Calculated properties

1. cyclo[C(CH2CH3)CH(O)CHCHCHCH]* + O* → cyclo[C(CH2CH2)CH(O)CHCHCHCH]* + OH* on Ru(10-11): r²SCAN+rVV10//rev-vdW-DF2 (remark: not checked against measurements) reaction energy for separately adsorbed reactants and products 0.12 eV